DFT results

Within r²SCAN with a full core hole, an O atom (neighbours Ga at 1.83 Å (which has 4 O), Ga at 1.83 Å (4 O), In at 2.20 Å (6 O)) in InGaZnO4 (amorphous, low density, 5.24 g/cm³) (pristine, quenched model 3, 1 eV broadening, energies calibrated against the measured ZnO peak) (remark: such values missed their lab check; a learned potential made the glass) is found to have an O K-edge onset energy (σ = 0.25 Mb) of 532.62 eV, an O K-edge XAS intensity-weighted average energy (IWAE, 528–548 eV) of 538.56 eV, an O K-edge XAS peak position (1st of 3 peaks) of 534.5 eV, an energy position of oxygen K-edge XANES peak 2 of 3 of 537.3 eV and an O K-edge photoabsorption peak location (no. 3 of 3) of 541.7 eV.

An O atom (neighbours Ga at 1.87 Å (which has 5 O), In at 2.10 Å (6 O), In at 2.10 Å (5 O); 2.39 Å from the defect) at an O vacancy (charge +2; the missing O was bonded to 3 In and 1 Zn; nearest metals In at 2.4 Å, In at 2.4 Å, In at 2.5 Å, Zn at 2.5 Å and Zn at 3.2 Å) in amorphous In-Ga-Zn oxide (In:Ga:Zn = 4:1:1) (1 eV broadening, energy scale calibrated to ZnO's measured peak) was studied in r²SCAN with a full core hole (remark: such values missed their lab check; a learned potential made the glass), where its O K-edge onset energy (σ = 0.25 Mb) equals 532.08 eV, its O K-edge XAS intensity-weighted average energy (IWAE, 528–548 eV) equals 538.69 eV, its O K-edge XAS peak position (1st of 4 peaks) equals 534.1 eV, its energy position of oxygen K-edge XANES peak 2 of 4 equals 536.5 eV, its O K-edge photoabsorption peak location (no. 3 of 4) equals 539.3 eV and its O K-edge NEXAFS peak position (4th of 4) equals 546.6 eV.

Within r²SCAN with half a core hole, an O atom (neighbours Ga at 1.92 Å (which has 5 O), In at 2.05 Å (5 O), In at 2.13 Å (5 O)) in amorphous In-Ga-Zn oxide (In:Ga:Zn = 10:1:1) (defect-free, quenched sample 2, 1 eV broadening, energy scale calibrated to ZnO's measured peak) (remark: such values missed their lab check; a learned potential made the glass) is found to have an O K-edge onset energy (σ = 0.25 Mb) of 531.50 eV, an O K-edge XAS intensity-weighted average energy (IWAE, 528–548 eV) of 538.79 eV, an O K-edge XAS peak position (1st of 4 peaks) of 534.0 eV, an energy position of oxygen K-edge XANES peak 2 of 4 of 536.8 eV, an O K-edge photoabsorption peak location (no. 3 of 4) of 540.2 eV and an O K-edge NEXAFS peak position (4th of 4) of 545.6 eV.

Within r²SCAN with a full core hole, an O atom (neighbours Ga at 1.82 Å (which has 4 O), Zn at 1.98 Å (4 O), Zn at 2.04 Å (4 O), Zn at 2.13 Å (5 O)) in amorphous In-Ga-Zn oxide (In:Ga:Zn = 1:1:4) (defect-free, quenched sample 3, 1 eV broadening, energy scale calibrated to ZnO's measured peak) (remark: such values missed their lab check; a learned potential made the glass) is found to have an O K-edge onset energy (σ = 0.25 Mb) of 532.36 eV, an O K-edge XAS intensity-weighted average energy (IWAE, 528–548 eV) of 538.78 eV, an O K-edge XAS peak position (1st of 3 peaks) of 535.8 eV, an energy position of oxygen K-edge XANES peak 2 of 3 of 538.7 eV and an O K-edge photoabsorption peak location (no. 3 of 3) of 542.5 eV.

An O atom (neighbours Ga at 1.83 Å (which has 4 O), Ga at 1.86 Å (5 O), Zn at 2.11 Å (5 O); 3.39 Å from the defect) at an O vacancy (charge 0; the missing O was bonded to 2 In and 2 Zn; nearest metals In at 2.0 Å, In at 2.2 Å, Zn at 2.6 Å, Zn at 3.1 Å and In at 3.7 Å) in amorphous In-Ga-Zn oxide (In:Ga:Zn = 2:1:2) (1 eV broadening, energy scale calibrated to ZnO's measured peak) was studied in r²SCAN with half a core hole (remark: such values missed their lab check; a learned potential made the glass; it may ionize in a larger cell), where its O K-edge onset energy (σ = 0.25 Mb) equals 532.74 eV, its O K-edge XAS intensity-weighted average energy (IWAE, 528–548 eV) equals 538.91 eV, its O K-edge XAS peak position (1st of 2 peaks) equals 534.8 eV and its energy position of oxygen K-edge XANES peak 2 of 2 equals 538.8 eV.

An O atom (neighbours Zn at 2.02 Å (which has 4 O), Zn at 2.04 Å (4 O), Zn at 2.05 Å (4 O), In at 2.20 Å (5 O); 2.07 Å from the defect) at an O vacancy (charge +2; the missing O was bonded to 1 In and 3 Zn; nearest metals Zn at 1.9 Å, In at 2.6 Å, Zn at 2.7 Å, Zn at 2.7 Å and Zn at 3.1 Å) in amorphous In-Zn oxide (In:Zn = 1:3) (1 eV broadening, energy scale calibrated to ZnO's measured peak) was studied in r²SCAN with a full core hole (remark: such values missed their lab check; a learned potential made the glass), where its O K-edge onset energy (σ = 0.25 Mb) equals 531.51 eV, its O K-edge XAS intensity-weighted average energy (IWAE, 528–548 eV) equals 538.30 eV, its O K-edge XAS peak position (1st of 3 peaks) equals 533.6 eV, its energy position of oxygen K-edge XANES peak 2 of 3 equals 540.7 eV and its O K-edge photoabsorption peak location (no. 3 of 3) equals 542.9 eV.

An O atom (of a hydroxyl; neighbours In at 2.18 Å (which has 6 O), In at 2.20 Å (5 O), Zn at 2.33 Å (5 O); H at 0.983 Å; 0.98 Å from the defect) at interstitial H (charge +1; as a hydroxyl; nearest metals In at 2.5 Å, In at 2.7 Å, Zn at 2.8 Å, In at 2.9 Å and In at 3.0 Å) in amorphous In-Ga-Zn-O (In:Ga:Zn = 5:1:3) (1 eV line broadening, absolute energy scale set by the measured peak of ZnO) was studied in LAK with a full core hole on r²SCAN geometries (remark: such values missed their lab check; a learned potential made the glass), where its O K-edge onset energy (σ = 0.25 Mb) equals 533.34 eV, its O K-edge XAS intensity-weighted average energy (IWAE, 528–548 eV) equals 539.12 eV, its O K-edge XAS peak position (1st of 2 peaks) equals 535.6 eV and its energy position of oxygen K-edge XANES peak 2 of 2 equals 540.0 eV.

Within r²SCAN with half a core hole, an O atom (neighbours In at 2.04 Å (which has 5 O), In at 2.07 Å (5 O), In at 2.08 Å (5 O)) in amorphous In-Ga-Zn oxide (In:Ga:Zn = 3:1:2) (defect-free, quenched sample 3, 1 eV broadening, energy scale calibrated to ZnO's measured peak) (remark: such values missed their lab check; a learned potential made the glass) is found to have an O K-edge onset energy (σ = 0.25 Mb) of 531.41 eV, an O K-edge XAS intensity-weighted average energy (IWAE, 528–548 eV) of 538.62 eV, an O K-edge XAS peak position (1st of 3 peaks) of 533.5 eV, an energy position of oxygen K-edge XANES peak 2 of 3 of 536.5 eV and an O K-edge photoabsorption peak location (no. 3 of 3) of 546.5 eV.